yttrium silver chromium oxide (YAgCr2O8) (I-4) was studied in r²SCAN, where its largest shear thickness coupling k2 equals 0.1 %, its largest clamped film e31f equals 0.16 C/m² and its largest harvesting figure equals 0.25 GPa.
Within r2SCAN + SOC, hole carriers in 2H delafossite silver aluminium oxide is found to have a highest power factor over relaxation time (300 K) of 59 ×10¹⁰ W/(m K² s), a highest power factor over relaxation time (600 K) of 92 ×10¹⁰ W/(m K² s) and a highest power factor over relaxation time (900 K) of 110 ×10¹⁰ W/(m K² s).